Calculated properties

tetragonal Zn3BeTe4 in I-42m; r2SCAN+rVV10; Wulff-shape surface energy Σγ_hkl A_hkl/ΣA_hkl: 0.47 J m-2; area fraction of the dominant facet family in the Wulff shape: 67 %; flatness of the equilibrium crystal habit: 1; particle elongation (Gibbs–Wulff construction): 1; sphericity of the equilibrium crystal shape: 0.905; formation energy E_f of 5 nm NPs: -0.407 eV atom⁻¹
SmFe2Co2B in Cmm2, face: (1 0 1); DFT-r2SCAN; Wulff-shape surface energy Σγ_hkl A_hkl/ΣA_hkl: 2.14 J m-2; flatness of the equilibrium crystal habit: 1.01; particle elongation (Gibbs–Wulff construction): 1.054; sphericity of the equilibrium crystal shape: 0.97; formation energy E_f of 5 nm NPs: 0.028 eV atom⁻¹